Simulation summary

Formula & Functional & Remark & log10(k$_{d}$/s⁻¹) for desorption at 200 °C & log10(k$_{d}$/s⁻¹) for desorption at 300 °C & log10(k$_{d}$/s⁻¹) for desorption at 400 °C \\
\hline
MoO$_{2}$Cl on Mo(321) & detailed balance with unit sticking on optB88-vdW//rev-vdW-DF2 & the same calculation in rev-vdW-DF2 missed its lab check on binding energies & -50.6 & -38.5 & -30.0 \\